DFT results

Q: What does MACE-MPA-0+D3(BJ) (machine-learned potential) give for Cd1 S2 Se3 Zn4 [R3m, No. 160]?
A: The elastic tensor component C$_{44}$ is 18.50 GPa, the Poisson's ratio (Hill) is 0.338, the longitudinal wave speed c$_L$ in a polycrystal is 4.377 km s⁻¹, the S-wave velocity of the polycrystalline material is 2.166 km s⁻¹ and the θ$_D$ from the mean sound velocity is 256.1 K.

Task: estimate the SevenNet-l3i5 (machine-learned potential) result for Bi1 S1 Zn2 [R$\bar{3}$m, No. 166].
Answer: elastic tensor component C$_{44}$ 5.91 GPa, Poisson's ratio (Hill) 0.416, longitudinal wave speed c$_L$ in a polycrystal 3.040 km s⁻¹, S-wave velocity of the polycrystalline material 1.151 km s⁻¹ and θ$_D$ from the mean sound velocity 140.5 K

Q: What does PET-OMat-S (machine-learned potential) give for Al6 Cu1 Ga1 La2 [P4mm, No. 99]?
A: The elastic tensor component C$_{44}$ is 52.97 GPa, the Poisson's ratio (Hill) is 0.253, the longitudinal wave speed c$_L$ in a polycrystal is 5.336 km s⁻¹, the S-wave velocity of the polycrystalline material is 3.068 km s⁻¹ and the θ$_D$ from the mean sound velocity is 371.9 K.

Task: estimate the PET-OMAD-S (machine-learned potential) result for Hg3 S5 Se3 Zn5 [P3m1, No. 156].
Answer: elastic tensor component C$_{44}$ 20.91 GPa, Poisson's ratio (Hill) 0.334, longitudinal wave speed c$_L$ in a polycrystal 3.906 km s⁻¹, S-wave velocity of the polycrystalline material 1.949 km s⁻¹ and θ$_D$ from the mean sound velocity 230.6 K

Q: What does PBEsol give for Pb5 S5 Se2 Sn2 [R3m, No. 160]?
A: The elastic tensor component C$_{44}$ is 50.80 GPa, the Poisson's ratio (Hill) is 0.265, the longitudinal wave speed c$_L$ in a polycrystal is 3.731 km s⁻¹, the S-wave velocity of the polycrystalline material is 2.110 km s⁻¹ and the θ$_D$ from the mean sound velocity is 236.2 K.

Q: What does PET-OMat-S (machine-learned potential) give for Cd2 La1 Zn3 [P6/mmm, No. 191]?
A: The elastic tensor component C$_{44}$ is 31.89 GPa, the Poisson's ratio (Hill) is 0.297, the longitudinal wave speed c$_L$ in a polycrystal is 3.637 km s⁻¹, the S-wave velocity of the polycrystalline material is 1.956 km s⁻¹ and the θ$_D$ from the mean sound velocity is 235.0 K.

Task: estimate the PET-MAD-S 1.6+D3(BJ) (machine-learned potential) result for In2SeS [R3m].
Answer: elastic tensor component C$_{44}$ 10.33 GPa and Poisson's ratio (Hill) 0.276

Task: estimate the PET-OMAD-S (machine-learned potential) result for B1 Mg1 Rh3 [P6$_3$/mmc, No. 194].
Answer: elastic tensor component C$_{44}$ 61.62 GPa, Poisson's ratio (Hill) 0.323, longitudinal wave speed c$_L$ in a polycrystal 5.621 km s⁻¹, S-wave velocity of the polycrystalline material 2.877 km s⁻¹ and θ$_D$ from the mean sound velocity 408.4 K